Calculated properties

Within rVV10, an ultrathin sheet of CaMnCl₆ (No. 5) (2 layers thick) is found to have a largest spin moment on one atom of 2.793 μB.
Within revPBE0, neutral Ag on the Sb site (AgSb) in RbNaAgSb (No. 11) (calculated in a cell of 32 atoms) is found to have a largest spin moment on one atom of 0.000 μB.
Ca2RhAgN (P4/mmm) was studied in r2SCAN meta-GGA, where its volume equals 19.1 Å³ per atom.
Within HSE06 hybrid DFT, the (001) surface of Co2PtNi2 (C2/m) (12.1 Å film) (remark: doubtful: it includes the strain energy of another functional's geometry) is found to have a surface energy of 1.64 J/m².
Within PBEsol+SOC, the Eu₂CN₂Cl₂(100) surface (No. 12) (film thickness 9.4 Å) (remark: doubtful: the gap is so narrow that the bands may be crossed or inverted) is found to have a calculated band gap of 0.04 eV.
Within DFT (PBEsol), Au substituting for Zn in ZnGa2SSe3 (P1) (1 in 5) is found to have a calculated widest gap near the Fermi level of 1.350 eV and a calculated gap between filled and empty levels of 0.000 eV.
Within HSE06 hybrid DFT, the neutral Pt vacancy (VPt) in La₄PtZn₃ (No. 123) (32 atoms per supercell, pure elements as reference) (remark: doubtful: it includes the strain energy of another functional's geometry) is found to have a formation energy of 2.48 eV.
Within rMS-RPBEl, Pb on the Ir site (PbIr) in IrCuAl₂ (No. 67) (1 out of 8) (remark: doubtful: it includes the strain energy of another functional's geometry) is found to have a substitution energy of 6.43 eV.
Co substituting for Si in TaSi2 (P3212) (1 in 18) was studied in DFT (PBEsol), where its substitution energy equals 1.27 eV.
Cu₄Al₄S₄TeSe₃ (No. 6) was studied in PET-MAD-S 1.6 (machine-learned potential), where its shear modulus (Hill average) equals 27.83 GPa, its Young's modulus (Hill average) equals 73.50 GPa, its highest zone-centre vibration of the computed cell equals 440.7 cm⁻¹, its energy of mixing from CuAlSTe and CuAlSSe in the Ama2 structure equals 11.26 meV/atom, its Poisson's ratio (Hill average) equals 0.321 and its longitudinal speed of sound in a polycrystal equals 4.942 km/s.
Within HSE06 hybrid DFT, the MnFe₂Ge(110) surface (No. 225) (film thickness 7.9 Å) (remark: doubtful: it includes the strain energy of another functional's geometry) is found to have a surface energy of 0.76 J/m².
Mg on the Mn site (MgMn) (next to 6 Co and 2 Mn) in Mn₄Co₃ (No. 148) (1 out of 16) was studied in DFT (PBEsol) (remark: doubtful), where its substitution energy equals 0.28 eV.